DFT results

r²SCAN+rVV10//rev-vdW-DF2 run on the reaction cyclo[C(CH2CH3)CH2CH2CH2CHCH]* → cyclo[C(CH2CH3)CH2CH2CHCHCH]* + H* on Mo(110) (remark: not checked against measurements) finished: surface reaction energy ΔE, each adsorbate in its own cell = -0.71 eV
rev-vdW-DF2//r²SCAN+rVV10 run on bare copper (110) facet, etch step CCl4(g) → CCl2 (on 2 Cu) + 2 Cl (each on 2 Cu), where the CCl2 is held only through its Cl, with no bond from its C to the surface (CCl4 breaking its C-Cl bond), 1.08 nm² cell (remark: not checked against measurements; a far lower form of the product probably exists; a structure isn't fully relaxed) finished: reaction energy with the separated reactants as the zero of energy = -2.07 eV
ωB97M-V//r²SCAN+rVV10 run on methylated amorphous SiO2 (a model of SiOCH), with 2.8 Si-CH3 and 1.4 OH per nm², reaction O-H* + Ru(EtCp)(dmpd) → O-Ru(EtCp)* + Hdmpd (Ru(EtCp)(dmpd) = (2,4-dimethylpentadienyl)(ethylcyclopentadienyl)ruthenium) at a full inhibitor layer of bis(dimethylamino)dimethylsilane (bound by SiMe2(NMe2)2 + H* → SiC4H12N* + C2H7N; 0.7 per nm²), 1.45 nm² cell (remark: not checked against measurements; one patch of a glass that a learned potential made; the slab may have a lower form) finished: energy of the adsorbed products relative to the separated reactants = 0.23 eV, reaction energy including product desorption, relative to the separated reactants = 1.67 eV
r²SCAN+rVV10 run on a-Si2N2O, reaction Si-N + H2 → Si-H + H-N of one molecule with one Si-N bond, at one 1.88 Å bond picked for a low transition state and for a low product, with the attacked Si bonded to 4 N, and the leaving N to 3 Si at angles of 89° and 156° to the bond (remark: this method missed its lab check on reaction energies; a learned potential made the glass) finished: product-state energy with the free molecule plus empty glass as the zero of energy (negative = more stable) = -0.72 eV
r²SCAN+rVV10 run on organosilicate glass (SiCOH) with one methyl group to three Si (modelled as Si30C10O55H30), reaction Si-CH3 + HCl → Si-Cl + CH4 of one molecule with one Si-CH3 bond, lowest found in a search over such bonds (remark: this method missed its lab check on reaction energies; the glass is a bond-switching model) finished: ΔEr (free gas + empty glass → reacted glass + free gaseous byproduct, < 0 if favorable) = -1.03 eV
RPBE//rev-vdW-DF2 run on H transfer from adsorbed SiH2Br2 to the Si/Ti-terminated C54-TiSi2(131) surface (unit cell with a < b < c) to give SiHBr2* and H* (remark: not checked against measurements; an adsorbate has partly split) finished: surface reaction energy ΔE, each adsorbate in its own cell = -0.48 eV
rev-vdW-DF2 run on reaction ScHCp2* + H* → ScCp2* + H2* on Al/Sc-terminated Al3Sc(111) (remark: this method puts whole depositions too far uphill) finished: surface reaction energy ΔE, each adsorbate in its own cell = 0.54 eV
rev-vdW-DF2 run on SiClF(ads) → SiF(ads) + Cl(ads) on Si-terminated tetragonal WSi2(112) (remark: not checked against measurements; the surface itself rearranges) finished: surface reaction energy ΔE, each adsorbate in its own cell = -0.16 eV
r²SCAN+rVV10 run on clean (0001) surface of ruthenium, reaction C4H10N* + H2O → BuNH2 + OH* at a full inhibitor layer of butylamine (bound by BuNH2 → C4H10N* + ½ H2; 2.5 per nm²), 1.57 nm² cell (remark: this method missed its lab check on layers' densities and losses) finished: energy of the adsorbed products relative to the separated reactants = -0.99 eV, reaction energy including product desorption, relative to the separated reactants = 0.35 eV, ΔE_des (gaseous product) = 1.34 eV
optB88-vdW//rev-vdW-DF2 run on breakdown of CCHCHCHCCC already adsorbed on Al/Ni-terminated NiAl(110) into CCHCHCHC* and C2* (remark: not checked against measurements) finished: surface reaction energy ΔE, each adsorbate in its own cell = -0.17 eV
r²SCAN+rVV10//rev-vdW-DF2 run on Ta(CH3)2Cl* dissociation to Ta(CH3)2* + Cl* over ε-TaN(10-11) with N termination (remark: this method puts whole depositions too far uphill) finished: surface reaction energy ΔE, each adsorbate in its own cell = -0.41 eV
optB88-vdW//r²SCAN+rVV10 run on amorphous WO3 with 4.1 OH/nm² (model of the native oxide on W), reaction O-[C5H13O2Si]* + Hf(NMe2)4 → O-Hf(NMe2)3* + [C5H13O2Si]NMe2 (Hf(NMe2)4 = tetrakis(dimethylamido)hafnium) at a full inhibitor layer of trimethoxy(propyl)silane (bound by Si(nPr)(OMe)3 + H* → SiC5H13O2* + CH4O; 2.0 per nm²), less one molecule per cell,, 1.46 nm² cell (remark: not checked against measurements; one patch of a glass that a learned potential made) finished: energy of the adsorbed products relative to the separated reactants = -0.74 eV
optB88-vdW//rev-vdW-DF2 run on Al(CH3)BrCl* → Al(CH3)Cl* + Br* on the Al-terminated Al3Ta(110) surface (remark: this method puts whole depositions too far uphill) finished: surface reaction energy ΔE, each adsorbate in its own cell = 0.40 eV
optB88-vdW//r²SCAN+rVV10 run on bare W(110), reaction BuPO3H2 → O2P(OH)Bu* + H* (by O-H scission; BuPO3H2 = butylphosphonic acid), 1.13 nm² cell (remark: not checked against measurements) finished: energy change from isolated reactants to adsorbed products, surface annealed = -3.48 eV
optB88-vdW//r²SCAN+rVV10 run on Si(100)-(2×1):Cl with one Cl per dimer atom, reaction Si2H6 → SiH2(SiH3)* + H* (opening one of the surface's Si-Si bonds), 1.18 nm² cell (remark: not checked against measurements) finished: energy of the adsorbed products relative to the separated reactants = 0.53 eV
RPBE//rev-vdW-DF2 run on the reaction Rh(CH2CHCCH2)(Cp)* → Rh(Cp)* + CH2CHCCH2* on Rh(211) (remark: this method puts whole depositions too far uphill) finished: surface reaction energy ΔE, each adsorbate in its own cell = -0.14 eV
rev-vdW-DF2 on r²SCAN+rVV10 geometries run on glassy SiO_x at x = 1.75 (Si40O70 structural model), reaction Si-O + NH3 → Si-NH2 + H-O of one molecule with one Si-O bond, mean over 3 typical bonds (remark: the same calculation in r2SCAN+rVV10 missed its lab check on reaction energies; the glass is a bond-switching model; at some sites the attacked bond doesn't fully break) finished: product-state energy with the free molecule plus empty glass as the zero of energy (negative = more stable) = 1.15 eV
RPBE//r²SCAN+rVV10 run on Nb(110) with 3.3 Cl per nm² on its terrace, etch step *NbCl2 + *Cl → NbCl3(g) (the Nb is an adatom, and takes Cl from the terrace), 1.23 nm² cell (remark: not checked against measurements; the open-shell product is less sure) finished: energy change of reaction through to fully separated products = 3.35 eV, energy to desorb the gaseous product = 2.98 eV, desorption energy of the gaseous product from its lowest adsorbed form found = 3.09 eV
r²SCAN+rVV10//rev-vdW-DF2 run on Mo(C6H6)2(ads) → Mo(C6H6)(ads) + C6H6(ads) on Mo3Si(110) with Si termination (remark: this method puts whole depositions too far uphill) finished: surface reaction energy ΔE, each adsorbate in its own cell = -2.22 eV
rev-vdW-DF2//r²SCAN+rVV10 run on bare TiN(100) surface, reaction HfCl4 → HfCl3* + Cl* at a full inhibitor layer of butanal (bound by butanal → C4H7O* + ½ H2; 5.6 per nm²), 1.78 nm² cell (remark: not checked against measurements; other bonds change too) finished: energy of the adsorbed products relative to the separated reactants = -0.90 eV
r²SCAN+rVV10//rev-vdW-DF2 run on the reaction SiH2I* → SiHI* + H* on Si-terminated TaSi2(10-12) (remark: not checked against measurements) finished: surface reaction energy ΔE, each adsorbate in its own cell = -0.39 eV
RPBE//r²SCAN+rVV10 run on hydroxylated m-HfO2(-111) with 2.3 terminal and 2.3 bridging OH groups per nm², reaction O-H* + O-HfBr3* → (O)2HfBr2* + HBr (later ligand exchange; following O-H* + HfBr4 → O-HfBr3* + HBr; the grafted Hf is bonded to two O and one OH of the surface), 1.31 nm² cell (remark: not checked against measurements) finished: reaction energy to separated products at the most favourable site found = 0.94 eV
rev-vdW-DF2 run on reaction tmeda* → CH3N(CH3)CH2CHN(CH3)CH3* + H* on Si-terminated NiSi2(111), tmeda: tetramethylethylenediamine (remark: not checked against measurements) finished: surface reaction energy ΔE, each adsorbate in its own cell = 0.23 eV
r²SCAN+rVV10//rev-vdW-DF2 run on the reaction CCCCC* → CCCC* + C* on Al/Ir-terminated IrAl(110) (remark: not checked against measurements) finished: surface reaction energy ΔE, each adsorbate in its own cell = 0.24 eV
RPBE//r²SCAN+rVV10 run on fluorinated β-Ga2O3(010), with 11.6 F per nm², ligand transfer F* + AlCl(CH3)2 → CH3* + AlFCl(CH3), which hands CH3 to a top Ga atom (originally bonded to 3 F and 2 O; already with 1 CH3 in place of as many F), 1.37 nm² cell (remark: not checked against measurements; the ligand ends on another atom; the surface is metastable, as it has a lower form) finished: reaction energy at infinite separation of both reactants and products = -1.17 eV
r²SCAN+rVV10//rev-vdW-DF2 run on the reaction Mo(OH)Cl4* + H* → MoCl4* + H2O* on Si-terminated tetragonal MoSi2(112) (remark: this method puts whole depositions too far uphill) finished: surface reaction energy ΔE, each adsorbate in its own cell = 1.20 eV
rev-vdW-DF2//r²SCAN+rVV10 run on amorphous Al2O3 with 7.2 OH per nm², reaction O-H* + MoO2Cl2 → O-MoO2Cl* + HCl at a full inhibitor layer of butylamine (bound by BuNH2 + OH* → C4H10N* + H2O; 3.6 per nm²), 1.11 nm² cell (remark: not checked against measurements; one patch of a glass that a learned potential made; the separated products may be too high; the slab has a lower form) finished: reaction energy including product desorption, relative to the separated reactants = -0.17 eV
r²SCAN+rVV10//rev-vdW-DF2 run on the reaction Co(CH2CHCH2)* → Co(CH2CHCH)* + H* on Co/Si-terminated CoSi(100) precovered with 15.4 Si per nm², 1.17 nm² cell (remark: this method puts whole depositions too far uphill; the surface itself rearranges; the layer rearranges into a higher form than its reference, and a lower one may exist; the slab's lower magnetic state isn't used) finished: surface reaction energy ΔE, each adsorbate in its own cell = -0.18 eV
r²SCAN+rVV10//rev-vdW-DF2 run on surface reaction CNC(CH3)NCHO(ads) + O(ads) → CNC(CH3)NCO(ads) + OH(ads) on Ir(111) (remark: not checked against measurements) finished: surface reaction energy ΔE, each adsorbate in its own cell = 0.06 eV
optB88-vdW//rev-vdW-DF2 run on the reaction MoCp(NH)* → MoCpN* + H* on Mo/N-terminated β-Mo2N(001) (remark: this method puts whole depositions too far uphill) finished: surface reaction energy ΔE, each adsorbate in its own cell = 0.48 eV
HSE06-D3(BJ)//r²SCAN+rVV10 run on amorphous Si3N4 with 4.3 NH2 and 4.3 NH per nm², reaction NH2* + BuCCH → C6H9* + NH3 (BuCCH = 1-hexyne), 1.16 nm² cell (remark: not checked against measurements; its edge-sharing tetrahedra may be unusually reactive; one patch of a glass that a learned potential made; the slab has a lower form) finished: energy of the adsorbed products relative to the separated reactants = -0.41 eV, reaction energy including product desorption, relative to the separated reactants = -0.06 eV, ΔE_des (gaseous product) = 0.35 eV
optB88-vdW//r²SCAN+rVV10 run on a-Ta2O5 slab with 4.7 surface OH per nm², reaction [C2H5O]* + MoO2Cl2 → Cl* + [C2H5O]MoO2Cl at a full inhibitor layer of ethanol (bound by EtOH + OH* → C2H5O* + H2O; 4.7 per nm²), less one molecule per cell,, 1.27 nm² cell (remark: not checked against measurements; in the adsorbed product the ligand only bridges to the surface; one patch of a glass that a learned potential made; the slab has a lower form) finished: energy of the adsorbed products relative to the separated reactants = -0.84 eV